First-principles data

Crystal; Symmetry; Case; expt.; Theory; Remark; Result
TiNbN2; P-6m2, #187; -; -; MACE-MPA-0 (machine-learned potential); -; formation energy from the elements -1.28 eV per atom
α-Ge; -; (0 0 1)-oriented surface, 4.3 Å thick hydrogen-passivated film; -; HSEsol; -; ionization potential (IP) 5.94 eV
NbSiAs; P4/nmm, #129; (1 0 0)-oriented surface, 8.8 Å thin film; -; PET-MAD-S 1.6 (machine-learned potential); -; γ_surf 2.03 J m⁻²
NaNO2; Imm2, #44; (0 1 0)-oriented surface, 8.1 Å thin film; -; BLYP; doubtful: it includes the strain energy of another functional's geometry; γ_surf 0.38 J m⁻²
ZnInGaTe4; I-4, #82; -; -; PET-OMAD-S (machine-learned potential); -; "C44 22.07 GPa; highest Gamma-point phonon wavenumber of the calculated cell 207.2 cm⁻¹; formation energy referenced to the I-4 phases of ZnIn2Te4 and ZnGa2Te4 0.115 meV/atom; Voigt-Reuss-Hill Poisson ratio ν_VRH 0.270; polycrystalline longitudinal elastic wave velocity vl 3.249 km s⁻¹; transverse acoustic velocity vT in polycrystalline form 1.824 km s⁻¹"
HfTiSi4; F222; (110) surface, 4.2 Å film; -; PBEsol; -; E_vac − EF 3.66 eV
Ni2CuSn; Ama2, #40; (1 0 0)-oriented surface, 8.5 Å thin film; -; r2SCAN; -; electronic DOS in a window of about ±0.2 eV centered on the Fermi energy 0.630 states/eV per atom
ZrSnS4; P2/m, #10; sheet, 1 monolayer; -; PBE+D3(BJ); -; ionization potential (IP) 6.52 eV
CuPt-ordered GaInAs2; R3m; (11-20) surface, 6.2 Å film; -; r2SCAN; -; electron affinity (EA) 4.58 eV
alpha-GeTe; R3m, #160; (11-20)-oriented surface, 10.4 Å thin film; GeTe (R3m): electron affinity 4.2 eV (2e+20 carriers per cm³, from Al-Al2O3-GeTe junction, tunnelling); BLYP; -; electron affinity (EA) 3.86 eV
Mg3S2Te; P3m1, #156; Zn atom occupying a Mg lattice site (ZnMg) (next to 1 S and 3 Te), 1-in-12 replacement; -; RPBE+D3; doubtful: it includes the strain energy of another functional's geometry; substitution energy E_sub 0.83 eV
tetragonal LaC2; I4/mmm; S substituting for C, 1 in 16; -; rVV10; doubtful: it includes the strain energy of another functional's geometry; substitution energy E_sub -0.66 eV
Zr2NC; R-3m, #166; (11-20)-oriented surface, 4.9 Å thin film; -; PBEsol; -; "average nearest-neighbor distance 2.236 Å; z_max − z_min of the slab's atomic positions 3.292 Å; shortest nearest-neighbor distance 2.216 Å"
Cu; Fm-3m, #225; -; bulk modulus 138 GPa (293 K); PBEsol; -; bulk modulus B 165 GPa
Ta3CN2; Amm2, #38; (0 1 0)-oriented surface, 13.8 Å thin film; -; PBE; -; γ_surf 3.04 J m⁻²
GaAl2N3; P3m1, #156; (11-20)-oriented surface, 6.2 Å thin film; -; HSE06@PBE; -; ionization potential (IP) 6.64 eV
SnGeO4; I-4m2, #119; -; -; PBE; -; theoretical E_gap 1.08 eV
MgTaNbO6; P42nm, #102; -; -; HSE06@PBE; -; "theoretical widest DOS gap near the Fermi level EF 4.304 eV; theoretical HOMO-LUMO energy gap ΔEHL 4.304 eV"
Pd3In; -; (100) film, thickness ≈ 8 Å, indexed as {110} in the underlying tetragonal cell; -; PBE; -; electronic DOS in a window of about ±0.2 eV centered on the Fermi energy 0.508 states/eV per atom
cubic CdF2; -; (1 1 0)-oriented surface, 5.8 Å thin film; bulk CdF2 (Fm-3m): band gap 8.0 eV (approximate value); HSE06@PBE; -; theoretical E_gap 4.72 eV
Ga3PAsSb; P3m1, #156; neutral As-site vacancy (VAs), 24-atom cell, μi = μi(pure element); -; LDA; doubtful: it includes the strain energy of another functional's geometry; formation energy 3.16 eV
Al2NP; R3m, #160; (11-20)-oriented surface, 3.4 Å thin film; -; r2SCAN; -; ionization potential (IP) 6.14 eV
Sr3VRuO7; I4mm; neutral H interstitial, 24-atom cell; -; PBE; doubtful; "electronic DOS in a window of about ±0.4 eV centered on the Fermi energy 0.330 states/eV per atom; net spin magnetisation per cell 2.455 Bohr magnetons; maximum spin magnetic moment on a single atom 0.716 Bohr magnetons"
GeBi2Te4; -; Cd substituting for Bi in a sheet, under +1% of biaxial strain in its plane, 1 in 8; -; PBEsol; doubtful: the moment doesn't fit the electron count, so bands are partly filled on this k-mesh; "net spin magnetisation per cell 0.557 Bohr magnetons; maximum spin magnetic moment on a single atom 0.045 Bohr magnetons"